First-principles data

crystal & case & functional & remark & result \\
\hline
amorphous Ga-Zn-O with Ga:Zn = 1:5 & metal atom (of those within 4 Å) whose 1s level changes most at interstitial H (charge +1) & LAK on r2SCAN geometries & such values missed their lab check; a learned potential made the glass; some sites include a lasting rearrangement of the glass & max abs(C_Q) of ⁷¹Ga for 6 sites with Ga as that atom 23.7 MHz; standard deviation (1σ) of the magnitude of the ⁷¹Ga quadrupolar coupling constant C_Q over 6 sites where that atom is Ga 3.2 MHz \\
a-Ta$_{2}$O$_{5}$ with OH coverage of 4.7 nm⁻² & C atom (bonded to 2 C and N) of intact adsorbed aniline, surface coverage 0.79 nm⁻² & PBEsol ΔSCF on r2SCAN+rVV10 geometries & not checked against measurements; one small patch, and a learned potential made the glass; the surface is metastable, as it has a lower form & ΔE$_{B}$(C 1s) relative to C bound to N and 2 C in aniline(g) -0.68 eV \\